First-principles data

Q: What does r2SCAN, contact part give for ScFe10Co5Be32 (space group F-43m) (element: Fe)?
A: The contact hyperfine field at Fe is 10.7 T.